Calculated properties

crystal, symmetry, case, theory, result
WMoS2Te2, Pm, -, r²SCAN+rVV10, density of states within about 0.4 eV of the Fermi level 0.274 states/eV per atom
HfNBr, -, sheet, PBE, electron affinity 4.0 eV